Computed values

Task: estimate the GGA-PBEsol result for Mn substituting for Al in MoSi2-type Au2Al [I4/mmm] (1 in 9).
Answer: substitutional energy 0.87 eV

Q: What does r2SCAN+rVV10 give for substitutional antimony on the copper site in SrCuO2 [Cmcm] (site fraction 1/8) (remark: doubtful: it includes the strain energy of another functional's geometry)?
A: The substitutional energy is 0.11 eV.

Task: estimate the r²SCAN result for substitutional gallium on the indium site (site 8 of 8) in ordered InAs0.625Sb0.375 [Pm] (site fraction 1/16).
Answer: substitutional energy 0.10 eV

Task: estimate the BEEF-vdW result for substitutional titanium on the zirconium site (9-fold site) in Zr2Ni2Si3 [P21/m] (site fraction 1/8).
Answer: substitutional energy 0.98 eV

Q: What does r²SCAN give for substitutional zinc on the aluminum site in Ta2WAl [P4/mmm] (site fraction 1/8)?
A: The substitutional energy is 0.45 eV.

Task: estimate the SG4 result for Ag substituting for Ir (site 1 of 2) in Zr2MnIr2CuAl2 [P-4m2] (1 in 8) (remark: doubtful: it includes the strain energy of another functional's geometry).
Answer: substitutional energy 2.34 eV

Task: estimate the r²SCAN result for Sc substituting for Hf in Hf4Co7Ge6 [Im-3m] (1 in 8).
Answer: substitutional energy -0.46 eV

Task: estimate the MACE-MPA-0 (machine-learned potential) result for substitutional chlorine on the oxygen site (next to 2 Ru) in Ba3ZrRu2O9 [P63/mmc] (site fraction 1/18).
Answer: substitutional energy 1.61 eV

Task: estimate the r²SCAN result for substitutional magnesium on the tin site (site 1 of 2) in SnS2 [R-3m] (site fraction 1/12) (remark: doubtful: it includes the strain energy of another functional's geometry).
Answer: substitutional energy 0.94 eV

Q: What does GAM give for substitutional phosphorus on the germanium site (next to 3 Si and 1 Sn) in ordered Sn0.125Ge0.25Si0.625 [Pm] (site fraction 1/8) (remark: doubtful: it includes the strain energy of another functional's geometry)?
A: The substitutional energy is 0.51 eV.

Q: What does r²SCAN give for substitutional calcium on the barium site (site 2 of 2) in BaGaGe [P63/mmc] (site fraction 1/12)?
A: The substitutional energy is 0.40 eV.

Task: estimate the HSE result for B substituting for Si in CuInSiSe4 [I-4] (1 in 5).
Answer: substitutional energy 2.21 eV